Computed values

Task: estimate the r2SCAN result for Sc substituting for Cu in CuPN2 (space group I-42d) (1 in 8) (remark: doubtful: the moment doesn't fit the electron count, so bands are partly filled on this k-mesh).
Answer: total spin magnetic moment of the cell 1.625 Bohr magnetons and largest local magnetic moment (spin contribution) 0.502 Bohr magnetons

Q: What does r2SCAN+rVV10 give for orthorhombic ordered Al0.5In0.5P0.25As0.25Sb0.5 (space group Amm2, orthorhombic)?
A: The electron band mass is 0.13 m_e.

Q: What does MS-B86bl give for the layered perovskite distrontium titanate (100) surface (9.7 Å thick film)?
A: The VBM depth below vacuum is 3.72 eV.

Q: What does r2SCAN give for monoclinic Sr6Se2Te3S (space group Cm, monoclinic) (remark: doubtful)?
A: The electron band mass is 0.38 m_e.

Q: What does r2SCAN+SOC give for the (010) surface of BaCu2Ga5 (space group Immm) (17.7 Å film)?
A: The DOS within ~0.2 eV of E_F is 0.310 states/eV per atom.

Task: estimate the HSE06 result for neutral platinum on the manganese site (Pt_Mn) in trigonal BaMnPtO6 (space group P312, trigonal) (54 atoms per supercell, pure elements as reference) (remark: doubtful: it includes the strain energy of another functional's geometry).
Answer: ΔE_f 3.39 eV

Task: estimate the r2SCAN+D3(BJ)-ATM+SOC result for tetragonal Pd12CuIn3 (space group P4/mmm, tetragonal).
Answer: DOS within ~0.4 eV of E_F 0.738 states/eV per atom

Task: estimate the TM result for the orthorhombic ScTi3 (001) surface (space group Cmcm, orthorhombic) (4.7 Å thick film).
Answer: work function 3.87 eV

Task: estimate the vdW-DF3-opt1 result for the neutral zirconium self-interstitial (Zr_i) in hexagonal ordered Hf0.5Zr0.5Pd2In (space group P-6m2, hexagonal) (32 atoms per supercell, pure elements as reference) (remark: doubtful: it includes the strain energy of another functional's geometry).
Answer: ΔE_f 0.45 eV

Q: What does r2SCAN+SOC give for monoclinic VTaC2 (space group C2/m, monoclinic) (remark: doubtful: it includes the strain energy of another functional's geometry)?
A: The heat of formation is -0.64 eV per atom.

Q: What does r2SCAN give for substitutional rubidium on the barium site (Rb_Ba) (site 2 of 2) in orthorhombic barium metatitanate (space group C2221, orthorhombic) (substitution level 1/6)?
A: The energy of substitution is 4.80 eV.

Q: What does PET-OMat-S (machine-learned potential) give for substitutional magnesium on the niobium site (Mg_Nb) in layered lithium niobite (substitution level 1/8)?
A: The energy of substitution is 1.00 eV.